First-principles data

formula & space group & theory & calculated min. direct gap [eV] & calculated Eg^SOC [eV] & calculated lowest direct energy gap with spin–orbit effects [eV] \\
\hline
Na2GeIr2S6 & C2/m & HSE06 hybrid DFT & 2.60 & 2.54 & 2.55 \\